First-principles data

At the r²SCAN level, BiMg₁₄Zn (P6̄m2, No. 187) shows a quadrupole coupling size (Bi) of 191 MHz and a highest NQR line (Bi) of 31.8 MHz.